Simulation summary

We ran DFT-LDA on the (0001) alpha-bismuth surface (15.3-Å-thick slab) and found that its mean NN distance is 3.052 angstrom, its film thickness t from the outermost nuclear positions is 13.21 angstrom and its shortest nearest-neighbor distance is 3.051 angstrom. We ran GGA-PBE on a sheet of MoSTe (under +1% of biaxial strain in its plane) (remark: doubtful) and found that its E_vac − E_VBM is 4.4 eV. We ran PET-MAD-S 1.6+D3(BJ) (machine-learned potential) on the (11-20) Hg2SeTe surface (space group R3m) (4.6-Å-thick slab) and found that its surface formation energy is 0.3 J/m². We ran r²SCAN+D3(BJ)-ATM on a 2D sheet of Zr2S2SeTe (space group Pm) (3 monolayers) and found that its E_vac − E_VBM is 5.3 eV. We ran PET-OMAD-S (machine-learned potential) on PtAl4 (space group I4/m) and found that its formation energy per atom is -0.4 eV atom⁻¹. When P substituting for O in Cu2O (space group P42/nnm) (under +0.8% of biaxial strain in the (001) plane, 1 in 8) is calculated with revPBE (remark: doubtful: it includes the strain energy of another functional's geometry), the substitution energy E_sub is 1.7 eV. We ran DFT-LDA on a Te atom occupying a Sb lattice site (site 2 of 6) in GaAl5Sb6 (space group Cm) (8.33% Te-doped) and found that its calculated largest Eg near the Fermi energy is 0.893 eV and its calculated occupied-unoccupied gap is 0.000 eV. We ran PBE0 on Zr substituting for Pb in Rb2PbCl6 (space group Fm-3m) (1 in 4) and found that its calculated largest Eg near the Fermi energy is 3.412 eV and its calculated occupied-unoccupied gap is 3.412 eV. When H substituting for O (next to 2 Ru) in Sr2TiRuO6 (space group P4/mmm) (1 in 24) is calculated with DFT-LDA (remark: doubtful: it includes the strain energy of another functional's geometry), the substitution energy E_sub is 3.6 eV. When a neutral Al antisite on the Ni site (12-fold site) in BeNi3Al2 (space group Cmmm) (pure-element reservoirs, 24-atom supercell) is calculated with PET-OMat-S (machine-learned potential), the formation energy is 1.2 eV. When a neutral Cd vacancy (next to 3 S and 1 Se) in Cd2SSe (space group P3m1) (pure-element reservoirs, 36-atom supercell) is calculated with r²SCAN+rVV10 (remark: doubtful: it includes the strain energy of another functional's geometry), the formation energy is 4.1 eV. We ran r²SCAN on the (100) Sc4AlN5 surface (space group C2/m) (18.0-Å-thick slab) and found that its work function is 3.2 eV.